Computed values

r²SCAN gives the hafnium titanium arsenide HfTi3As2 (I4mm) an occupation n_5d per Hf atom of 3.3, a Hf 5d-band center vs. E_F (occupied states) of -2.75 eV, an occupation n_3d per Ti atom of 3.0, a Ti 3d-band center vs. E_F (occupied states) of -1.60 eV, an occupation n_4s per As atom of 1.5 and an As 4s-band center vs. E_F (occupied states) of -12.28 eV.

r²SCAN predicts that triclinic disilver dimolybdate has an occupation n_4d per Ag atom of 9.8, a mean energy of the filled silver 4d states measured from the valence band edge of -1.55 eV, an occupation n_4d per Mo atom of 3.4, a mean energy of the filled molybdenum 4d states measured from the valence band edge of -4.98 eV, an occupation n_2p per O atom of 4.8 and a mean energy of the filled oxygen 2p states measured from the valence band edge of -3.51 eV.

r²SCAN predicts that Sc3Pd4Sn4 intermetallic (Immm) has an occupation n_5p per Sn atom of 3.0 and a Sn 5p-band center vs. E_F (occupied states) of -2.91 eV.

r²SCAN gives Mg2IrZn2 intermetallic (C2/c) an occupation n_5d per Ir atom of 8.7, an Ir 5d-band center vs. E_F (occupied states) of -2.58 eV, an occupation n_3d per Zn atom of 10 and a Zn 3d-band center vs. E_F (occupied states) of -7.56 eV.

r²SCAN gives the potassium lithium sulfide KLiS (P63/mmc) an occupation n_3p per K atom of 6.0, a mean energy of the filled potassium 3p states measured from the valence band edge of -12.95 eV, an occupation n_3p per S atom of 5.4 and a mean energy of the filled sulfur 3p states measured from the valence band edge of -0.79 eV.

r²SCAN predicts that the rubidium potassium protactinium fluoride RbK2PaF8 (I-4m2) has an occupation n_4p per Rb atom of 6.0, a mean energy of the filled rubidium 4p states measured from the valence band edge of -6.31 eV, an occupation n_3p per K atom of 6.0, a mean energy of the filled potassium 3p states measured from the valence band edge of -9.20 eV, an occupation n_6d per Pa atom of 1.3 and a mean energy of the filled protactinium 6d states measured from the valence band edge of -2.42 eV.

r²SCAN gives Y2PdGa12 intermetallic (P4/nbm) an occupation n_4d per Y atom of 2.1, an Y 4d-band center vs. E_F (occupied states) of -2.75 eV, an occupation n_4d per Pd atom of 9.2, a Pd 4d-band center vs. E_F (occupied states) of -4.42 eV, an occupation n_4s per Ga atom of 1.0 and a Ga 4s-band center vs. E_F (occupied states) of -6.79 eV.

r²SCAN predicts that La6MgCu2 intermetallic (Immm) has an occupation n_5d per La atom of 2.4, a La 5d-band center vs. E_F (occupied states) of -1.15 eV, an occupation n_4f per La atom of 0.1, a La 4f-band center vs. E_F (occupied states) of -0.99 eV, an occupation n_3d per Cu atom of 9.6 and a Cu 3d-band center vs. E_F (occupied states) of -3.36 eV.

r²SCAN gives G-type lanthanum pyrosilicate an occupation n_5d per La atom of 1.1, a mean energy of the filled lanthanum 5d states measured from the valence band edge of -2.33 eV, an occupation n_4f per La atom of 0.2, a mean energy of the filled lanthanum 4f states measured from the valence band edge of -1.36 eV, an occupation n_3p per Si atom of 0.9 and a mean energy of the filled silicon 3p states measured from the valence band edge of -3.55 eV.

r²SCAN gives La2TaPt4Ge3 (P-4m2) an occupation n_5d per La atom of 2.2, a La 5d-band center vs. E_F (occupied states) of -2.65 eV, an occupation n_4f per La atom of 0.2, a La 4f-band center vs. E_F (occupied states) of -2.05 eV, an occupation n_5d per Ta atom of 3.9 and a Ta 5d-band center vs. E_F (occupied states) of -2.79 eV.

r²SCAN predicts that Y4Ti3GeO14 (R-3m) has an occupation n_4d per Y atom of 1.1, a mean energy of the filled yttrium 4d states measured from the valence band edge of -2.95 eV, an occupation n_3d per Ti atom of 1.9, a mean energy of the filled titanium 3d states measured from the valence band edge of -3.20 eV, an occupation n_4s per Ge atom of 0.6 and a mean energy of the filled germanium 4s states measured from the valence band edge of -7.10 eV.

r²SCAN predicts that KAu(SO4)2 (P-1) has an occupation n_3p per K atom of 6.0, a mean energy of the filled potassium 3p states measured from the valence band edge of -10.91 eV, an occupation n_5d per Au atom of 8.9, a mean energy of the filled gold 5d states measured from the valence band edge of -3.47 eV, an occupation n_3p per S atom of 1.3 and a mean energy of the filled sulfur 3p states measured from the valence band edge of -6.18 eV.

r²SCAN predicts that La2MgNi2 (Cmmm) has an occupation n_5d per La atom of 2.5, a La 5d-band center vs. E_F (occupied states) of -1.89 eV, an occupation n_4f per La atom of 0.2, a La 4f-band center vs. E_F (occupied states) of -1.44 eV, an occupation n_3d per Ni atom of 8.9 and a Ni 3d-band center vs. E_F (occupied states) of -1.77 eV.

r²SCAN+rVV10 predicts that CuSe2Br (P21/c) has an occupation n_3d per Cu atom of 9.7, a mean energy of the filled copper 3d states measured from the valence band edge of -1.60 eV, an occupation n_4p per Se atom of 4.1, an occupation n_4p per Br atom of 5.6 and a mean energy of the filled bromine 4p states measured from the valence band edge of -2.75 eV.

r²SCAN predicts that RbTl2MgF5 (Immm) has an occupation n_4p per Rb atom of 6.0, a mean energy of the filled rubidium 4p states measured from the valence band edge of -8.19 eV, an occupation n_6s per Tl atom of 1.8, a mean energy of the filled thallium 6s states measured from the valence band edge of -2.21 eV, an occupation n_6p per Tl atom of 0.5 and a mean energy of the filled thallium 6p states measured from the valence band edge of -2.71 eV.

r²SCAN+rVV10 predicts that the rubidium uranium neptunium sulfide Rb4UNp3S8 (R-3m) has an occupation n_4p per Rb atom of 6.0, a Rb 4p-band center vs. E_F (occupied states) of -12.54 eV, an occupation n_6d per U atom of 2.0, an occupation n_5f per U atom of 3.1, a U 5f-band center vs. E_F (occupied states) of -0.51 eV and an occupation n_6d per Np atom of 1.9.